MACE-MPA-0 (machine-learned potential) predicts that Nb4CN3 in Amm2 (Amm2-type ordering) has a V/N of 11.1 Å^3/atom.
GGA-PBEsol predicts that Au7Zn intermetallic in P2/m has a density of states within about 0.2 eV of the Fermi energy of 0.289 states/eV per atom.